Calculated properties

InGaZnO4 with an amorphous structure, Ga atom (with a share of the trapped electrons; neighbours O at 1.86, 1.89 and 1.96 Å; nearest metal In at 2.74 Å; 2.82 Å from the defect) at interstitial H (charge -1; as a hydroxyl; nearest metals Ga at 2.5 Å, Ga at 2.7 Å, In at 2.7 Å, Zn at 2.7 Å and Ga at 2.8 Å); HSE06 ΔSCF on r2SCAN geometries (remark: not checked against measurements; a learned potential made the glass; it may ionize in a larger cell; metals trap two of the electrons, and in HSE06 such forms are almost never as stable as charge +1; includes a lasting rearrangement of the glass; without the cell's charged background, about 0.2 eV higher per unit of positive charge); EB(Ga 2p) − ⟨EB(Ga 2p, defect-free film)⟩ -0.75 eV